Calculated properties

* Pt5S3Se7 (space group P3m1), Br substituting for Se (site 5 of 7), 14.3% Br: rev-vdW-DF2 lattice constant a 3.718 Å, lattice constant c 25.27 Å, mean distance from the doped site to its 3 nearest neighbours 2.749 Å, change in volume per atom 1.663 %
* Na3Bi (space group Fm-3m), (110) surface, 8.1 Å film: SevenNet-l3i5+D3(BJ) (machine-learned potential) surface energy 0.47 J/m²
* B2 Mo3 (space group P4/mbm), neutral Vac$_\text{Mo}$ (6-fold site), 30-site supercell: GGA-PBE density of states within about 0.4 eV of the Fermi level 0.513 states/eV per atom
* Pt1 S1 Te1 (space group P$\bar{3}$m1), neutral S$_\text{Pt}$ (next to 6 S), 24-site supercell: r2SCAN+D3(BJ) mean outward shift of the defect site's first shell of neighbours 0.202 Å, largest shift of a host atom 0.472 Å
* AlB3N2P2 (space group Cm): r2SCAN+D3(BJ) (remark: doubtful: it includes the strain energy of another functional's geometry) energy of formation -0.40 eV per atom
* rock-salt HfC (space group Fm$\bar{3}$m): GGA-PBE density of states within about 0.4 eV of the Fermi level 0.141 states/eV per atom
* (100)-oriented Se1 Te5 surface (space group C2), 17.6 Å thin film: r2SCAN+rVV10 electron affinity 4.71 eV
* SrCo2As2 (space group I4/mmm): r²SCAN density of states within about 0.4 eV of the Fermi level 0.556 states/eV per atom, spin polarisation near the Fermi level 13.79 %, largest spin moment on one atom 0.739 μB
* ordered AlAs$_{0.5}$Sb$_{0.5}$ (space group P3m1), Sn$_\text{As}$, sublattice concentration 1/9: GGA-PBEsol lattice constant a 4.193 Å, lattice constant c 6.923 Å, mean distance from the doped site to its 4 nearest neighbours 2.620 Å, change in volume per atom 1.287 %
* Al1 As2 B1 (space group R3m), Si$_\text{As}$ (next to 1 B), sublattice concentration 1/14: SCAN computed widest gap near the Fermi level 0.337 eV, computed gap between filled and empty levels 0.000 eV
* 4H-SnS$_2$, 2D form, 5-layer-thick film: revPBE+D3(BJ) cleavage energy 0.60 J/m²
* Mo1 N4 Nb2 Ti1 (space group P$\bar{6}$m2), Bi$_\text{Mo}$, sublattice concentration 1/4: PET-MAD-S 1.6 (machine-learned potential) substitution energy 5.84 eV
* (100)-oriented Ru1 Se1 Te1 surface (space group Pmn2$_1$), 7.9 Å thin film: r²SCAN electron affinity 4.85 eV
* In2Ga2PAs3 (space group Pmm2): PET-OMat-S (machine-learned potential) shear modulus (Hill average) 31.19 GPa, Young's modulus (Hill average) 78.74 GPa, Poisson's ratio (Hill average) 0.262, Vickers hardness (empirical estimate) 4.709 GPa, longitudinal speed of sound in a polycrystal 4.392 km/s, transverse speed of sound in a polycrystal 2.493 km/s
* ZrSnS4 (space group P2/m), sheet, 4 layers: LDA (VWN) computed band gap 0.00 eV
* La1 N2 Y1 (space group P4/mmm): MACE-MPA-0 (machine-learned potential) energy of mixing from LaN and YN in the Fm-3m structure 84.90 meV/atom
* Hg2 O4 Si1 (space group Fddd), 2D form, 1-layer: PBE+D3 electron affinity 3.82 eV
* ordered Sc$_{0.75}$Ga$_{0.25}$N (space group P4/mmm), neutral Vac$_\text{N}$ (next to 4 Ga and 2 Sc), 32-atom simulation cell, with respect to the elemental phases: PET-MAD-S 1.6 (machine-learned potential) defect formation energy 2.22 eV
* NaLaOSe (space group R3m), (11-20) surface, 6.0 Å film: GGA-PBE mean distance to the nearest neighbour 2.466 Å, distance between the film's outermost nuclei 4.698 Å, shortest distance between two atoms 2.117 Å
* (0001)-oriented Al1 Ga1 O3 surface (space group R$\bar{3}$), 13.4 Å thin film: PBE+D3 (remark: doubtful: it includes the strain energy of another functional's geometry) surface energy 1.68 J/m²
* B2AsSb (space group R3m), neutral B vacancy (next to 3 As and 1 Sb), 28-atom cell, from the pure elements: DFT-LDA (remark: doubtful: it includes the strain energy of another functional's geometry) defect formation energy 1.76 eV
* ordered Sn$_{0.1}$Ge$_{0.9}$ (space group R3m), neutral Vac$_\text{Ge}$ (site 7 of 9), 30-site supercell: GGA-PBE density of states within about 0.4 eV of the Fermi level 0.233 states/eV per atom
* Zn5HgSe2Te4 (space group P3m1), Sb substituting for Te (site 3 of 4), 25% Sb: HSE06+D3(BJ) computed gap between filled and empty levels 0.000 eV
* Na2Sr2CS (space group P-6), As substituting for S (site 2 of 3), 1 in 6: PBE+D3(BJ) (remark: doubtful) net spin moment of the cell 1 μB